| compound | space group | system | theory | calculated band-gap energy [eV] |
|---|---|---|---|---|
| Ca2Cu2Si (010) | C2/c | 11.0 Å thick layer | DFT-HSE06 | 0.00 |
| Ca4Mg (110) | P-42_1c | 9.9 Å thick layer | DFT-HSE06 | 0.00 |